Computed values

r2SCAN meta-GGA predicts that interstitial He at the core of the basal 30° Shockley partial dislocation with Si core atoms in SiC in No. 186 (4H polytype, Burgers vector 1/3⟨1-100⟩, line along ⟨11-20⟩, glide plane (0001), core structure: glide set, with its core atoms paired along the line, one defect per 12.3 Å of line) has a distance from He to its nearest atom (in the bulk, charge 0) of 2.01 Å, a Löwdin charge of He (in the bulk, charge 0) of 0.11 e and a relaxation volume (in the bulk, charge 0) of 3.5 Å³.